Simulation summary

| compound | case | method | remark | lattice thermal conductivity at 300 K (perpendicular to c) [W/(m K)] | lattice thermal conductivity at 300 K (along c) [W/(m K)] |
|---|---|---|---|---|---|
| 4H-SiC | Na atom occupying a Si lattice site, 1×10²⁰ cm⁻³ defects of charge -3 on quasi-cubic Si sites of the 4H lattice, ignoring scattering by free carriers | HSE06 (partly with r2SCAN force constants) + T-matrix and Boltzmann transport | the same calculation in r2SCAN missed its lab check on dopants that give free carriers; the defect's scattering is probably a little low; from a small supercell, whose images affect the defect strongly | 247 | 211 |